Computed values

compound	case	theory	remark	solute energy at the most stable free-surface site on either side of the fracture, relative to substitutional solution in bulk Cu (negative = segregates) [eV]
Bi at the Σ5 (001) twist grain boundary in fcc Cu	one solute atom per 0.64 nm²	r2SCAN	not checked against measurements	-2.92